Computed values

| Compound | Symmetry | Case | Method | Remark | Mean electron mass [m_e] |
|---|---|---|---|---|---|
| ZrMg2O4 | C2/m, monoclinic | - | r2SCAN | - | 0.85 |
| ZnN6 | C2, monoclinic | - | SOGGA | doubtful | 1.33 |
| Be2H3BO5 | P1, triclinic | 2D sheet, 1 layer | rVV10 | - | 0.92 |
| InSiS3 | - | 2D sheet | GLLB-SC | doubtful | 0.30 |
| WLiNa2O3F3 | R3, rhombohedral | - | LDA | - | 2.93 |
| HfTeHI | R3m | - | SCAN | - | 0.65 |
| SiBiTe3 | P-31m, trigonal | 2D sheet, 2 layers | LDA | - | 0.11 |
| Mg5S3TeSe | Imm2 | - | optB88-vdW | doubtful | 0.28 |
| SnGe3RuP4 | P1 | - | MS-PBEl | - | 0.23 |
| Rb3AsS4 | I-43m, cubic | - | HSE06 | - | 0.50 |
| V2MgCa2O8 | R-3m, rhombohedral | - | r2SCAN | - | 2.27 |
| HfZn2SiO6 | R3, rhombohedral | - | AK13 | - | 0.44 |
| CdGeO3 | R-3c, rhombohedral | - | PBEsol | - | 0.18 |
| InRhF6 | C2/m | sheet, 1 layer | optB88-vdW | - | 1.55 |
| Li2AgAsSe4 | I-42m | - | vdW-DF-C09 | doubtful | 0.32 |
| Ag3PO3 | R3c, rhombohedral | - | r²SCAN+D4 | - | 0.48 |